{"compound": "HgCd3SeTe3", "space_group": "Cm", "method": "PBE", "calculated band gap [eV]": 0.00}
{"compound": "Ge3Si2C", "space_group": "P3m1", "system": "As_Ge center (next to 3 Ge and 1 Si), 1 in 12", "method": "PET-OMAD-S (machine-learned potential)", "substitution energy [eV]": 0.08}
{"compound": "Ga2InAs2Sb(11-20) surface", "space_group": "P3m1", "system": "6.4 Å film", "method": "r2SCAN", "calculated smallest direct gap [eV]": 0.677}
{"compound": "ordered InP0.75As0.25", "space_group": "R3m", "system": "Sb_As center, 1 in 4", "method": "PBE", "lattice constant a [Å]": 4.264, "lattice constant c [Å]": 41.82, "mean distance from the doped site to its 4 nearest neighbours [Å]": 2.763, "change in volume per atom [%]": 1.499}